DFT results

[r²SCAN] low-density amorphous InGaZnO4 (5.24 g/cm³), O atom (bonded to 2 In and 1 Zn; 2.88 Å from the defect) at an O vacancy (charge 0; the missing O was bonded to 2 In, 1 Ga and 1 Zn; nearest metals Ga at 1.6 Å, Zn at 1.7 Å, In at 2.5 Å, In at 3.2 Å and Ga at 3.8 Å) (remark: such values missed their lab check; a learned potential made the glass; the sign means little, as η is near 1): ¹⁷O NMR quadrupolar coupling parameter C_Q = 4.42 MHz, η_Q = 0.93